First-principles data

## antipolar orthorhombic (Pbca) HfO2 with Al on 6.25% of the cation sites and compensating vacancies on 1.56% of the O sites, clamped to the polar phase's (001) plane at +3% biaxial strain, in its own lowest orientation, one quasi-random Hf30Al2O63 cell
HSE06 on r²SCAN+rVV10 geometries results
remark: not checked against measurements
calculated band gap (counting any defect levels): 5.4 eV

## gas-phase reaction RhCl(PF3)2⁻ → RhCl(PF3)⁻ + PF3
ωB97M-V//ωB97X-D3(BJ) results
remark: not checked against measurements
dissociation energy at 0 K: 1.40 eV

## aqueous-phase reaction between Si(NH2)2(OSiH3)(NHSiH3) and H2O forming SiH3(NH2) and Si(OH)(NH2)2(OSiH3), undissociated molecules at 1 mol/L in pure water, no explicit solvent
ωB97M-V/SMD//B3LYP-D4 results
remark: checked against only a few measurements
Gibbs energy of reaction at 25 °C: -36.8 kJ/mol
electronic energy of reaction: -23.6 kJ/mol

## gas-phase dissociation BCl2(NEtMe) → BCl(NEtMe) + Cl
B2GP-PLYP-D3(BJ)//ωB97X-D3(BJ) results
remark: not checked against measurements
bond dissociation energy at 0 K: 5.09 eV

## Si replacing Al at the 180° (10-10) DW in wurtzite-phase AlN, the zigzag inversion boundary IDB*, at +4% biaxial strain across the polar axis, charge +1, one defect per 94 Å² of wall, wall moving held flat
LDA on r²SCAN+rVV10 geometries results
remark: not checked against measurements
barrier for the same area of wall without the defect: 1.817 eV

## Y2Al (space group Pnma, orthorhombic), r2SCAN structure, axes b < a < c
LAK + Boltzmann transport with a constant relaxation time results
remark: the same calculation in r2SCAN missed its lab check on Hall coefficients for a constant mean free path
ordinary weak-field Hall coefficient at 295 K (negative if electron-like) (field along a): -0.053 ×10⁻¹⁰ m³/C
ordinary weak-field Hall coefficient at 295 K (negative if electron-like) (field along b): 2.96 ×10⁻¹⁰ m³/C
ordinary weak-field Hall coefficient at 295 K (negative if electron-like) (field along c): -7.41 ×10⁻¹⁰ m³/C
ordinary weak-field Hall coefficient at 295 K (negative if electron-like) (averaged over directions): -1.50 ×10⁻¹⁰ m³/C

## AlMe2(OiPr) adsorbed on β-Si3N4(0001) with 6.0 NH2 and 6.0 NH per nm², coverage 0.67 per nm², intact
HSE06-D3//r²SCAN+rVV10 results
remark: not checked against measurements; counts from the monomer, though the vapour can be largely dimers
adsorption energy (negative if bound): -1.89 eV

## In-Ga-O in the amorphous phase (In:Ga at. ratio 3:1), In atom (neighbours O at 2.13, 2.14, 2.16 and 2.18 Å; H at 1.77 Å; nearest metal In at 3.18 Å; 1.77 Å from the defect) at interstitial H (charge -1; as H on metal; nearest metals In at 1.8 Å, In at 2.0 Å, Ga at 3.3 Å, Ga at 3.4 Å and Ga at 3.5 Å)
HSE06 on r²SCAN geometries results
remark: such values missed their lab check, which had only other elements; a learned potential made the glass; usually not the lowest form at this charge; includes a lasting rearrangement of the glass
quadrupole coupling C_Q of ¹¹⁵In: -256 MHz
field-gradient asymmetry η: 0.20

## SiH4/MoSi2(110) (tetragonal phase, Mo/Si-terminated)
detailed balance with unit sticking on optB88-vdW//rev-vdW-DF2 results
remark: the same calculation in rev-vdW-DF2 missed its lab check on binding energies
log10 of the desorption rate constant in s⁻¹ (200 °C): 3.5
log10 of the desorption rate constant in s⁻¹ (300 °C): 5.6
log10 of the desorption rate constant in s⁻¹ (400 °C): 7.1

## the reaction CCHCHC* → 2 CHC* on Si-terminated NbSi2(10-12)
harmonic transition-state theory on rev-vdW-DF2 results
remark: this method missed its lab check on barriers
log10 of the forward rate constant in s⁻¹ (200 °C): -2.5
log10 of the forward rate constant in s⁻¹ (300 °C): 0.3
log10 of the forward rate constant in s⁻¹ (400 °C): 2.3
log10 of the backward rate constant in s⁻¹ (300 °C, per site at unit coverages): -0.3

## Cu/1H-MoS2 monolayer with one upper-face S monovacancy (one Cu atom, no substrate), at the transition state for passing through
r²SCAN+rVV10 results
height above the sheet's mid-plane: -0.07 Å
Bader charge of Cu: 0.21 e
Hirshfeld moment of Cu: 0.07 μB
net spin moment: 1 μB
shortest Cu-Mo distance: 2.20 Å
shortest Cu-S distance: 2.25 Å

## CaZn2Al2 (space group I4/mmm, tetragonal)
r²SCAN results
remark: not checked against measurements
product ρλ of resistivity and mean free path (constant mean free path, along a): 11.4 ×10⁻¹⁶ Ω m²
product ρλ of resistivity and mean free path (constant mean free path, along c): 12.6 ×10⁻¹⁶ Ω m²
product ρλ of resistivity and mean free path (constant mean free path, averaged over directions): 11.8 ×10⁻¹⁶ Ω m²

## an extra Li atom in amorphous SiBCN with 8% H, charge +1, mean over cells
r²SCAN results
remark: not checked against measurements; the glass is a bond-switching model; the guest binds to a flaw of the glass in some cells
barrier to migrate 10 Å from its lowest site: 1.21 eV

## gas-phase dissociation InMe(hfac) → InMe + hfac, hfac: hexafluoroacetylacetonato
PBE0-D3(BJ)//ωB97X-D3(BJ) results
remark: not checked against measurements
bond dissociation energy at 0 K: 2.73 eV

## otherwise clean Si(001)-2×1, band of the symmetric Si-H stretch of SiH2 bonded to two Si (one mode per cell) at the reacting site before the step SiH2* → Si* + H2(g) (bridging the two atoms of one dimer (Si and Si)), 2.4 nm² cell
r²SCAN+rVV10 results
harmonic wavenumber: 2199 cm-1
anharmonic wavenumber (Morse estimate): 2120 cm-1
harmonic wavenumber with D in place of H: 1572 cm-1

## Pd(111) + 15.3 H/nm² (adsorbed on the bare surface), 0.79 nm² cell
r²SCAN+rVV10 results
remark: its electronic state is in doubt; r2SCAN+rVV10's magnetism here may be an artefact
number of broken back bonds in the cell: 0.0